HSE06-D3(BJ)//r2SCAN+rVV10 predicts that the etch step (*N)2(*NH)Si(OH) + H2O(g) → (*N)(*NH)Si(OH)2 + *NH (H2O breaking the Si-N back bond (to *N)) on amorphous Si3N4 with 4.3 NH2 and 4.3 NH per nm² (at the Si that starts bonded to O at 1.64, N at 1.71, N at 1.79 and N at 1.86 Å, whose 1.86 Å bond breaks, 1.16 nm² cell) (remark: not checked against measurements; its edge-sharing tetrahedra may be unusually reactive; one patch of a glass that a learned potential made; one site of one small amorphous model; the surface is metastable, as it has a lower form) has an E_rxn (product minus isolated reactants) of -1.85 eV.
r2SCAN+rVV10//rev-vdW-DF2 predicts that CH3CHCHC* → CH3CCHC* + H* on Ir(100) (remark: not checked against measurements) has a reaction energy E_rxn, non-interacting separate adsorbates of -0.26 eV.
HSE06-D3(BJ)//r2SCAN+rVV10 gives the reaction GeCl3* + H* → GeCl2* + HCl(g) (elimination from an adsorbed fragment; the group's Cl leaves with the other site's H) at two bonded surface atoms (Si-GeCl3 and Si-H) on otherwise H-covered Si(110) (1.25 nm² cell) (remark: not checked against measurements) a reaction energy ΔE with the products at infinite separation of 2.20 eV, an energy change to the adsorbed products, before desorption of 2.01 eV and an energy required to desorb the gaseous product of 0.18 eV.
r2SCAN+rVV10 gives the reaction S (adatom) + Si (top layer) → S (top layer) + Si (adatom) (an adatom's exchange into the top layer) on clean Si0.5Ge0.5(001)-(2×1) strained to Si (−2.0%) (A = 2.36 nm² per surface cell) (remark: not checked against measurements; one random arrangement of the alloy) a ΔrE of 0.50 eV.
ωB97M-V//r2SCAN+rVV10 gives the ligand transfer F* + SiHCl(CH3)2 → Cl* + SiHF(CH3)2, which hands Cl to a top Li atom (originally bonded to 5 F) on (100) LiF (surface area of 1.18 nm² per cell) (remark: not checked against measurements; the product has a lower form) a reaction energy at infinite separation of both reactants and products of 1.54 eV and an energy change on desorption of the gaseous product of 1.07 eV.
RPBE//r2SCAN+rVV10 gives the reaction SiH3* → SiH2* + H* (decomposition of an adsorbed fragment; the group's H moves to a surface Ga atom that is three or more bonds from its site, and its Si atom bonds to a surface N atom that is two bonds from its site) at two bonded surface atoms (Ga-H and N-SiH3) on otherwise clean (10-10)-oriented GaN surface (A = 1.32 nm² per surface cell) (remark: not checked against measurements) a ΔrE of 0.59 eV and a reaction energy for forming the product at the most favourable site found of -0.56 eV.
rev-vdW-DF2 on r2SCAN+rVV10 geometries gives the reaction Ge-S + H2 → Ge-H + H-S of one molecule with one Ge-S bond in amorphous GeS2 (at one 2.25 Å bond picked for a low transition state, with the attacked Ge bonded to 4 S, and the leaving S to 2 Ge at an angle of 104° to the bond) (remark: the same calculation in r2SCAN+rVV10 missed its lab check on reaction energies; a learned potential made the glass; other bonds change too; includes a lasting rearrangement of the glass) a ΔE_rxn (vs. free molecule + empty glass, negative = favourable) of -0.05 eV.
rev-vdW-DF2 on r2SCAN+rVV10 geometries gives the reaction Si-H + HCl → Si-Cl + H2 of one molecule with one Si-H bond in hydrogenated amorphous silicon, with 10% H (modelled as H12Si108) (mean over 3 typical bonds) (remark: the same calculation in r2SCAN+rVV10 missed its lab check on reaction energies; a learned potential made the glass; some cells of the glass have a lower form) an E(reacted glass) + E(gas-phase by-product) − E(pristine glass) − E(gas-phase reactant) of -0.37 eV.
HSE06-D3(BJ)//r2SCAN+rVV10 gives the etch step ClF3(g) → ClF (on 1 O) + 2 F (each on 1 W) (ClF3 breaking its Cl-F bond) on bare (001) surface of monoclinic WO3 (surface area of 1.08 nm² per cell) (remark: not checked against measurements) an energy change from the separated reactants to the product of -1.24 eV.
RPBE//rev-vdW-DF2 gives the surface reaction SiH3Cl* → SiH2Cl* + H* on silicon-terminated NbSi2(10-12) precovered with 7.8 CH3/nm² (in-plane cell area 1.53 nm²) (remark: not checked against measurements; the surface itself rearranges; the layer rearranges into a higher form than its reference, and a lower one may exist; may include a further rebuilding of the surface) a reaction energy E_rxn, non-interacting separate adsorbates of -0.50 eV.
rev-vdW-DF2 on r2SCAN+rVV10 geometries gives the reaction Mg-O + HF → Mg-F + H-O of one molecule with one Mg-O bond in a-CaMgSi2O6 (at one 1.9 Å bond in a linkage with Mg–O–Si angle 141°, chosen for a low saddle-point energy, nearest neighbours 4 O for the attacked Mg and 1 Si plus 1 Mg for the leaving O) (remark: the same calculation in r2SCAN+rVV10 missed its lab check on reaction energies; a learned potential made the glass; other bonds change too; the search is unsure in glasses with a metal; the molecule falls apart with no barrier; the attacked bond doesn't fully break) a ΔE_rxn (vs. free molecule + empty glass, negative = favourable) of -1.01 eV.
r2SCAN+rVV10 predicts that the reaction Ge-Ge + CH3OH → Ge-OCH3 + H-Ge of one molecule with one Ge-Ge bond in a-GeSe (search over bonds of this kind, lowest result) (remark: this method missed its lab check on reaction energies; a learned potential made the glass) has a ΔE_rxn (vs. free molecule + empty glass, negative = favourable) of 0.59 eV.